Task: estimate the PBEsol on r2SCAN geometries result for iridium impurity atoms dissolved in divanadium nitride in No. 162 (chemical potentials bounded by the elemental phases or spontaneous vacancy formation, competing compounds not considered) (remark: the same calculation in r2SCAN missed its lab check).
Answer: equilibrium activation energy of diffusion by V vacancies, from its most stable site (V-rich) 5.28 eV and equilibrium activation energy of diffusion by V vacancies, from its most stable site (N-rich) 3.59 eV